When an O atom (bonded to 2 Ga and 1 Zn; 3.11 Å from the defect) at an O vacancy holding one H (charge +1; as H on metal; the missing O was bonded to 3 Ga; nearest metals Ga at 1.6 Å, Ga at 2.7 Å, Ga at 3.2 Å, Ga at 3.4 Å and Zn at 3.4 Å) in a-Ga-Zn-O (cation ratio Ga:Zn = 2:1) is calculated with r²SCAN (remark: not checked against measurements; a learned potential made the glass; without the cell's charged background, about 0.2 eV higher per unit of positive charge; with the core hole its sign may differ), the initial-state O 1s binding-energy shift (relative to its element's mean in the defect-free film) is -0.15 eV and the initial-state O 1s binding-energy shift (relative to the same atom without the defect) is 0.05 eV. When the Ca-Ti pair (Ca_Al–Ti_Al) in wurtzite aluminum nitride (charge -1, spin 1/2, about Cs symmetry, nucleus: Ca with 5 N at 2.18 to 2.93 Å, part of the defect, 3.11 Å from the atom with the most spin) is calculated with HSE (remark: the isotropic part lacks core polarization), the principal ⁴³Ca hyperfine value (smallest in size) is 0.21 MHz, the principal ⁴³Ca hyperfine value (middle in size) is -0.23 MHz and the principal ⁴³Ca hyperfine value (largest in size) is 0.53 MHz. When interstitial O near the interface of SiO2 on the polar faces of Al0.25Ga0.75N (0.5 Å into the amorphous SiO2 from interface 2, the N face, (000-1), of Al0.25Ga0.75N against SiO2, bonded to 1 Ga + 1 Si at charge +2, bonded to 1 Ga + 1 Si at charge -2, Fermi level at the VBM of Al0.25Ga0.75N, against O2 molecules) is calculated with HSE (remark: one site in one model; includes a wider rearrangement of the stack; an unsure charge correction; its depth differs with its charge; not checked against measurements), the formation energy (charge -2) is 4.67 eV. When cleavage through a sheet of Ru on Ir sites in the (111) plane of Ir [Fm-3m] (3.91 Ru per nm² or 1 per 4 primitive cells of the plane, neutral cell, cut between atomic planes 2.22 Å apart, with Ru on the relaxed surface after cleaving) is calculated with r²SCAN (remark: may be of another magnetic state), the Bader charge of Ru is 0.30 e, the shortest Ru-Ir distance is 2.647 Å and the height of Ru above the outermost host atom is -0.01 Å. We ran HSE06 on r²SCAN geometries on an O atom (bonded to 2 In and 1 Zn; 3.89 Å from the defect) at two interstitial H from a split H2 (charge 0; as one H on metal and a hydroxyl; the metals nearest to either H are In at 1.9 Å, Zn at 2.4 Å, Zn at 2.4 Å, Zn at 2.5 Å and Zn at 2.5 Å) in a-In–Ga–Zn–O with cation ratio In:Ga:Zn = 2:1:2 (remark: such values missed their lab check; a learned potential made the glass) and found that its quadrupole coupling C_Q of ¹⁷O is -4.72 MHz. We ran r²SCAN ΔSCF on r²SCAN+rVV10 geometries on a surface Al atom (bonded to 6 Al, and to Cl of the adsorbate; 0.3 Å above the adsorbate-free surface's top heavy atom) beside the adsorbed product of the step TiCl4 → TiCl3* + Cl* on bare Al(111) surface (at a coverage of 0.91/nm²) (remark: its lab check passed, but had no case like this; the product may have lower forms) and found that its core-level Al 2p3/2 binding energy (from the Fermi level, calibrated to one measured line) is 73.06 eV, its core-level Al 2p3/2 binding-energy shift (relative to the substrate's own line) is 0.41 eV, its initial-state part of the Al 2p3/2 shift (relative to the substrate's own line) is 0.31 eV and its final-state (screening) part of the Al 2p3/2 shift (relative to the substrate's own line) is 0.10 eV. When the Ge-Mg pair (Ge_Ga–Mg_Ga) in beta-gallia [C2/m, monoclinic] (charge state 0, at two Ga sites coordinated by 4 O at 1.84–1.87 Å and 6 O at 1.94–2.07 Å, respectively) is calculated with r²SCAN, the Bader charge of O (mean over 2 atoms 3.0 Å from the defect's centre, the lower in value of 2 sorts there) is -1.35 e, the Bader charge of O (one atom 3.0 Å from the defect's centre, the higher in value of 2 sorts there) is -1.29 e, the Bader charge of O (one atom 3.1 Å from the defect's centre) is -1.31 e, the Bader charge of O (one atom 3.7 Å from the defect's centre) is -1.34 e, the Bader charge of Ga (one atom 4.0 Å from the defect's centre) is 2.00 e and the Bader charge of Ga (one atom 4.1 Å from the defect's centre) is 1.91 e. When Mg migration by the vacancy mechanism in RuTi [Pm-3m] (on Ru's site, paired with a vacancy of Ru, rich limits set by the pure elements or spontaneous vacancies, ignoring other compounds) is calculated with PBEsol on r²SCAN geometries (remark: the same calculation in r2SCAN missed its lab check; an upper bound; diffusion in real samples may be far faster), the activation energy of diffusion with equilibrium vacancies (Ru-rich) is 6.81 eV and the activation energy of diffusion with equilibrium vacancies (Ti-rich) is 5.30 eV. We ran PBEsol on rescaled r²SCAN geometries on a free-standing 0.65 nm thick (11-20) film of MoP [P-6m2] (4 atomic layers, with 5.6 O atoms/nm² adsorbed in an ordered layer on the top face, 300 K, current along [1-100]) (remark: not checked against measurements; a lower magnetic state may have been missed; functionals differ widely on its moments) and found that its ballistic conductance per width (Fermi level shifted by -0.2 eV) is 2.20 G₀/nm, its ballistic conductance per width (Fermi level shifted by -0.1 eV) is 1.48 G₀/nm, its ballistic conductance per width (Fermi level shifted by +0.1 eV) is 2.56 G₀/nm and its ballistic conductance per width (Fermi level shifted by +0.2 eV) is 3.10 G₀/nm. We ran r²SCAN on a Nb atom occupying a Ti lattice site (Nb_Ti) in rhombohedral barium titanium oxide and found that its Bader charge of the Nb atom (defect charge +1) is 2.82 e. We ran TASK on interstitial O near the Si(111)/SiO2 interface (0.4 Å into the Si from interface 2, bonded to 2 Si at charge 0) (remark: one site in one model; shallow levels aren't counted) and found that its stable charge across the gap of Si is 0.00 e. When H interstitial in amorphous In-Ge-O (In:Ge = 5:1) (sample #3, 155 atoms) is calculated with r²SCAN + transition-state theory (remark: a learned potential made the glass; the activation energy is too high, to judge by measurements on In-Ga-Zn oxides), the log10 of the defect's diffusivity in cm²/s (charge +1, at 100 °C) is -16.6, the log10 of the defect's diffusivity in cm²/s (charge +1, at 200 °C) is -13.4, the log10 of the defect's diffusivity in cm²/s (charge +1, at 300 °C) is -11.3 and the log10 of the defect's diffusivity in cm²/s (charge +1, at 400 °C) is -9.8. When Ni_W substitutional defect at the coincidence-site interface of tetragonal-phase WSi2(110) and Ti-terminated TiN(111) (most favorable segregation site, 1 solute per 0.71 nm², supercell with 4:9 surface cells, rotation angle 0.2°, in-plane strains in TiN of 1.2% and 0.4%) is calculated with r²SCAN (remark: an idealized interface, with no sites tried inside the TiN), the shortest Ni-Si distance from the solute is 2.28 Å, the shortest Ni-Ti distance from the solute is 2.61 Å, the shortest Ni-W distance from the solute is 2.94 Å, the Bader charge of the Ni solute is -0.66 e, the Hirshfeld magnetic moment of the Ni solute is 0.00 μB and the Voronoi volume of the Ni solute is 12.7 Å³. When decohesion between adjacent (110) planes in gold [Fm-3m, cubic] (interlayer spacing 1.46 Å at the cleavage plane) is calculated with r²SCAN+rVV10 on r²SCAN geometries (remark: not checked against measurements), the relaxed work of separation (both faces together, in the 1×1 cell) is 2.85 J/m², the rigid work of separation (both faces together, unrelaxed) is 3.00 J/m² and the peak traction (in rigid separation, estimated at r2SCAN's peak opening) is 15.9 GPa. We ran r²SCAN molecular dynamics on the recoil ejection of Hf from the surface of initially bare amorphous HfO2, then modified (added HCl: 2.5 per nm²) (kick along the outward normal to the Hf atom, which has 5 Hf-O and 2 Hf-Cl bonds to the surface and lies 1.56 Å below the highest atom, 1.19 nm² cell at 0 K, one trajectory after a recoil of 19.06 eV) (remark: may be off, as the trajectory didn't conserve energy well; a learned potential made the glass) and found that its gain in potential energy (at 131.8 fs) is 12.18 eV, its gain in potential energy (at 185.8 fs) is 12.57 eV, its gain in potential energy (at 230.8 fs) is 13.69 eV, its gain in potential energy (at 263.33 fs) is 14.23 eV and its gain in potential energy (at 305.67 fs) is 13.15 eV. When a W atom occupying an Al lattice site (W_Al) in rhombohedral lanthanum aluminum oxide is calculated with r²SCAN with HSE06 band edges (remark: a charge may not be stable), the lowest stable charge is -1 e.